Calculated properties

- α-aluminium oxide in R-3c, Ga_Al-F_O, charge -1, atom: Al with 5 O at 1.81 to 1.99 Å and 1 F at 1.90 Å, 1.9 Å from the defect: r2SCAN ΔSCF (remark: such values missed their lab check, which had only other elements) ΔBE(Al 2p) vs. defect-free bulk 0.10 eV, initial-state Al 2p binding-energy shift with respect to the pristine crystal 0.11 eV, ΔE_B(Al 2p) due to final-state effects (vs. the pristine host) -0.01 eV
- IrTiSi in Pnma, geometry optimized at the r²SCAN level, axis convention b < a < c: r2SCAN + Boltzmann transport with a constant mean free path (remark: this method missed its lab check; a component's sign depends on the scattering that is assumed; the bands' parts of the mean Hall coefficient nearly cancel, so unequal scattering could change even its sign) ordinary Hall coefficient for B ∥ a and ω_cτ ≪ 1 at 295 K (R_H < 0 for electrons) -1.47 ×10⁻¹⁰ m³/C, ordinary Hall coefficient R_0 at 295 K in a weak field parallel to b (negative for electron-like carriers) 0.640 ×10⁻¹⁰ m³/C, low-field ordinary Hall coeff. (295 K, B ∥ c, n-type negative) -0.408 ×10⁻¹⁰ m³/C, ordinary ⟨R_H⟩ (295 K, B → 0, orientation average) -0.414 ×10⁻¹⁰ m³/C